With DFT-r2SCAN, we obtain for the (001) facet of Hf₆MnOs₅ in #71 (no spin) a surface energy of 2.92 J/m². With DFT-r2SCAN, we obtain for Ca₂RuN₂ in #139 a volume of 15.9 Å³ per atom. With DFT-r2SCAN, we obtain for Li₆WN₄ in #137 an energy of formation of -0.91 eV per atom. With G0W0 from r2SCAN, before the exciton, we obtain for NaTaO₃ in #148 a calculated band gap by G0W0, before the exciton of 7.15 eV. Calculations on CsNaZr₆Co₂P₄S₄ in #166 with DFT-r2SCAN yield a density of 5.07 g/cm³, an energy above competing phases of 99 meV/atom, a cohesive energy of 5.35 eV/atom and a states at Fermi level of 0.21 per eV per atom. With DFT-r2SCAN, we obtain for Mg₄NiRh₆As₆ in #119 an energy of formation of -0.67 eV per atom. Calculations on the (112) surface of Ca2Pd2Ga in Immm with DFT-r2SCAN yield a work function of 3.28 eV. Calculations on PbY₂Te₄ in #166 with r2SCAN+rVV10 yield a calculated band gap of 1.56 eV. Calculations on the (011̄2) facet of Co₂Zr₂₅Br₄₈ in #160 with r2SCAN+rVV10 yield a surface energy of 0.43 J/m². Calculations on Zr₁₃N₁₅ in #2 with DFT-r2SCAN yield a density of 6.52 g/cm³, an energy above competing phases of 2 meV/atom, a cohesive energy of 7.09 eV/atom and a states at Fermi level of 0.23 per eV per atom. With DFT-r2SCAN, we obtain for Sc2Ti2N3 in R-3m a shear modulus of 130 GPa and a Young's modulus of 320 GPa. With DFT-r2SCAN, we obtain for Rb₂Zn₂ZrSeS₄ in #63 an energy of formation of -1.39 eV per atom. Calculations on CuS in #61 with r2SCAN+rVV10 yield an energy of formation of -0.15 eV per atom. Measurements on CuS (covellite, P63/mmc) find a formation enthalpy of -53.1 kJ/mol, or -0.275 eV/atom (298.15 K). Calculations on Ga2S3 in Imm2 with an optimally tuned hybrid (PBE-based) yield a tuned share of exact exchange at short range of 30.3 % and a spread of the Wannier function that it's tuned on of 2.02 Å². Calculations on NbAs in #59 with DFT-PBEsol yield a net moment of 0.00 μB per atom. With DFT-r2SCAN, we obtain for ScZrMnAl₃ in #186 a density of 4.28 g/cm³, an energy above competing phases of 11 meV/atom, a cohesive energy of 4.47 eV/atom and a states at Fermi level of 0.41 per eV per atom. Calculations on Ba₂InAlO₅ in #194 with DFT-HSE06 yield a calculated least direct gap of 3.50 eV, a density of 5.63 g/cm³ and an energy above competing phases of 15 meV/atom. With DFT-r2SCAN, we obtain for Co₃Au₂Al₄ in #139 a shear modulus of 64 GPa and a Young's modulus of 169 GPa. Calculations on GdV3O6 in P212121 with DFT-r2SCAN yield a density of 6.17 g/cm³, an energy above competing phases of 11 meV/atom and a cohesive energy of 6.45 eV/atom. With DFT-r2SCAN, we obtain for the (131) facet of HgSnSCl₂ in #63 a surface energy of 0.18 J/m². With DFT-r2SCAN, we obtain for AgBi₁₁Ta₄O₂₈ in #1 an energy of formation of -1.83 eV per atom. Calculations on Ta8C7 in P-3m1 with DFT-r2SCAN yield a bulk modulus of 320 GPa. With DFT-r2SCAN, we obtain for NaCa₃RuO₆ in #167 a bulk modulus of 113 GPa. With DFT-r2SCAN, we obtain for KMnZnAs₂ in #119 a largest atomic moment of 3.88 μB, a magnetisation of 0.40 T, a size of the spin polarisation at Fermi level of 100 % and a lead of parallel spins over the best other order of 56 meV per magnetic atom.